Simulation summary

[r2SCAN+rVV10] HSO3F (P212121): shear modulus = 10.1 GPa, Young's modulus (Y) = 24.4 GPa, Poisson's coefficient ν = 0.21, mass per unit volume = 2.34 g/cc, bulk modulus = 12.5 GPa, A^U = 1.3